Computed values

Within DFT (r2SCAN), TiMo3C4 (Pm) is found to have a volume per atom of 10.3 Å³/atom. cubic Na4NiGe4O6 (No. 216) was studied in DFT (r2SCAN), where its bulk elastic modulus equals 78 GPa. MnFe4NiAl4 (R3m) was studied in DFT (r2SCAN), where its calculated bandgap energy equals 0.00 eV. rhombohedral TaNb3O6 (No. 148) was studied in hybrid DFT (HSE06), where its calculated minimum direct band gap equals 1.02 eV. Within DFT (r2SCAN), orthorhombic CaCeHfPN5 (No. 69) is found to have a net magnetization of 0.00 μB per atom. Within DFT (r2SCAN), hexagonal Tl2GeO3(0001) (No. 194) is found to have an ionisation energy of 5.10 eV. orthorhombic CaRh2B2 (No. 70) was studied in DFT (r2SCAN), where its ΔEf equals -0.70 eV per atom. monoclinic CdBe3Se4(10-1) (No. 4) was studied in r2SCAN+rVV10, where its E_surf equals 0.57 J/m^2. orthorhombic ZrTiGeSi3 (No. 51) was studied in DFT (r2SCAN), where its ΔEf equals -0.56 eV per atom. hexagonal BaSi4O9 (No. 188) was studied in derived from the study of a defect (r2SCAN, against HSE06's band edges), and from the study of self-trapping (r2SCAN, with the carrier's self-interaction removed), where its hole-to-proton replacement energy equals -0.88 eV. Within DFT-PBEsol, cubic Tb6Mg23 (No. 225) (compare: mixture) (remark: 4f levels left out) is found to have a volume calculated with the PBEsol functional of 24.33 Å³/atom and an E_f (PBEsol) of -0.039 eV per atom. Within PBE0, cubic LiAlC (No. 216) is found to have a net magnetization of 0.00 μB per atom. orthorhombic Pd3AsS5 (No. 19) was studied in DFT (r2SCAN), where its shear modulus μ equals 33 GPa and its Young's modulus E equals 84 GPa. orthorhombic V42Ga13BC14 (No. 38) (no spin) was studied in DFT (r2SCAN), where its ΔEf equals -0.49 eV per atom. The (30-31) surface of Ba3Pt7Ag8 (P-62m) was studied in DFT (r2SCAN), where its E_surf equals 1.06 J/m^2. hexagonal CsRbSe2 (No. 189) was studied in hybrid DFT (HSE06), where its calculated bandgap energy equals 2.03 eV.